When the (0001) surface plane of intermetallic Mn3Sn (space group P6_3/mmc) (4.2-Å-thick slab) is calculated with GGA-PBE, the electronic DOS in a window of about ±0.2 eV centered on the Fermi energy is 1.335 states/eV per atom, the spin polarization P close to the Fermi level is 15.93 % and the max. atomic spin moment ms is 2.685 μB. When the (100) surface plane of PtNiSi2 (platinum nickel silicide) (space group Pmn2_1) (5.2-Å-thick slab) is calculated with rVV10, the electronic DOS in a window of about ±0.2 eV centered on the Fermi energy is 0.448 states/eV per atom. When the (11-20) surface plane of NaCuAs (sodium copper arsenide) (space group P6_3/mmc) (6.1-Å-thick slab) is calculated with r2SCAN meta-GGA, the electronic DOS in a window of about ±0.2 eV centered on the Fermi energy is 1.202 states/eV per atom. When the (100) surface plane of intermetallic SrAg2Sn2 (space group I4/mmm) (4.6-Å-thick slab) is calculated with GGA-PBE (remark: doubtful), the electronic DOS in a window of about ±0.2 eV centered on the Fermi energy is 0.771 states/eV per atom. We ran GGA-PBEsol on the (11-20) surface of RhCo (space group P-6m2) (3.9 Å film) (remark: doubtful) and found that its electronic DOS in a window of about ±0.2 eV centered on the Fermi energy is 1.441 states/eV per atom and its spin polarization P close to the Fermi level is -13.94 %. We ran GGA-PBE on CoNi2Si6 (space group I4/mmm) and found that its electronic DOS in a window of about ±0.2 eV centered on the Fermi energy is 0.155 states/eV per atom. We ran GGA-PBE on hexagonal close-packed Tl and found that its electronic DOS in a window of about ±0.2 eV centered on the Fermi energy is 0.449 states/eV per atom and its mean Fermi velocity ⟨vF⟩ is 10.51 10⁵ m/s. We ran PW91 on PdPtTe2 (palladium platinum telluride) (space group R3m) and found that its electronic DOS in a window of about ±0.2 eV centered on the Fermi energy is 0.495 states/eV per atom and its mean Fermi velocity ⟨vF⟩ is 7.475 10⁵ m/s. When the (100) surface plane of NaAlSi (sodium aluminum silicide) (space group P4/nmm) (6.1-Å-thick slab) is calculated with AM05, the electronic DOS in a window of about ±0.2 eV centered on the Fermi energy is 0.286 states/eV per atom. We ran optB88-vdW on a 2D sheet of Co1 Sb2 Te4 (space group R-3m) (1 ML) and found that its electronic DOS in a window of about ±0.2 eV centered on the Fermi energy is 0.451 states/eV per atom, its spin polarization P close to the Fermi level is 59.71 % and its max. atomic spin moment ms is 0.858 μB. When the (001) surface plane of CrB-type ZrNi (8.1-Å-thick slab) is calculated with GGA-PBE, the electronic DOS in a window of about ±0.2 eV centered on the Fermi energy is 0.970 states/eV per atom. When a 2D sheet of 1T-TiSe2 (space group P-3m1) (layer count 2) is calculated with LDA (VWN), the electronic DOS in a window of about ±0.2 eV centered on the Fermi energy is 0.310 states/eV per atom. When the (010) surface plane of PtNiGe2 (platinum nickel germanide) (space group Pmc2_1) (11.9-Å-thick slab) is calculated with PW91, the electronic DOS in a window of about ±0.2 eV centered on the Fermi energy is 0.502 states/eV per atom. When the (001) surface plane of ullmannite (NiSbS) (11.9-Å-thick slab) is calculated with r2SCAN meta-GGA, the electronic DOS in a window of about ±0.2 eV centered on the Fermi energy is 0.432 states/eV per atom. When Hf2Ta3C5 (hafnium tantalum carbide) (space group I4/mmm) is calculated with r2SCAN+rVV10, the electronic DOS in a window of about ±0.2 eV centered on the Fermi energy is 0.265 states/eV per atom. We ran GGA-PBEsol on the (110) surface plane of zinc-blende GaBi (space group F-43m) (11.2-Å-thick slab) (remark: doubtful) and found that its electronic DOS in a window of about ±0.2 eV centered on the Fermi energy is 0.054 states/eV per atom.